Calculated properties

α-cristobalite SiO2(101) with 4.9 single silanols per nm², band of the Si-O stretch of OH bonded to Hf and Si (one mode per cell) at the reacting site before the step O-Hf(OMe)3* + H2S → O-Hf(OMe)2(SH)* + MeOH (earlier: Hf(OMe)4 monomer binds at O-H and loses OMe as MeOH), 1.6 nm² cell; rev-vdW-DF2 (remark: not checked against measurements); I_IR per cell (E ⊥ surface) 57 km/mol